OFR2 predicts that Ca replacing K (CaK) in KBa2O6I (space group R-3, #148) (1 of 4 replaced) has a calculated widest gap near the Fermi level of 2.504 eV and a calculated gap between filled and empty levels of 0.000 eV.
MACE-MPA-0 (machine-learned potential) predicts that the (110) face of YSO (space group Cmce, #64) (7.7 Å thick film) has a surface energy of 0.96 J/m².
DFT (r2SCAN) predicts that the (11-20) face of PdCo2NiGe2 (space group P3m1, #156) (4.0 Å thick film) has a density of states within about 0.2 eV of the Fermi level of 0.530 states/eV per atom, a spin polarisation near the Fermi level of -18.87 % and a largest spin moment on one atom of 1.868 μB.
hybrid DFT (HSE06) predicts that the (100) face of Cs2VF4 (space group I4/mmm, #139) (10.6 Å thick film) (remark: not the ground state) has a mean distance to the nearest neighbour of 2.351 Å, a distance between the film's outermost nuclei of 8.556 Å and a shortest distance between two atoms of 2.060 Å.
DFT (r2SCAN) gives the (001) face of Ag4Zn2Ga5 (space group C2/m, #12) (6.3 Å thick film) a surface energy of 0.83 J/m².
AM05 gives Ti replacing Ta (TiTa) in Ta2Pt9Al (space group P4/mmm, #123) (1 of 4 replaced) a density of states within about 0.4 eV of the Fermi level of 0.601 states/eV per atom.
DFT (r2SCAN) gives Ta5Nb2MoC8 (space group C2/m, #12) a density of states within about 0.4 eV of the Fermi level of 0.321 states/eV per atom.
hybrid DFT (HSE06) gives the (100) face of VPd (space group Pnma, #62) (9.2 Å thick film) a density of states within about 0.2 eV of the Fermi level of 0.404 states/eV per atom, a spin polarisation near the Fermi level of -27.52 % and a largest spin moment on one atom of 2.573 μB.
DFT (r2SCAN) gives a neutral I monovacancy (VI) in a sheet of CuI (supercell of 36 atoms) a height between the outermost atoms of 5.798 Å, a mean outward shift of the defect site's first shell of neighbours of 1.857 Å and a largest shift of a host atom of 2.285 Å.
TM gives the (11-20) face of YCuSi (space group P-6m2, #187) (12.2 Å thick film) a density of states within about 0.2 eV of the Fermi level of 0.581 states/eV per atom.
optB88-vdW gives the (110) surface of Ta2W3 (space group P4/mmm) (9.0 Å film) (remark: doubtful: it includes the strain energy of another functional's geometry) a surface energy of 3.14 J/m².
DFT (PBEsol) gives Zr8Cu2FeNi (space group P422) a formation energy of -0.18 eV per atom.